First-principles data

- Zn2Sn2SbAs3 in C2, monoclinic: r2SCAN+rVV10 CBM effective mass 0.03 mₑ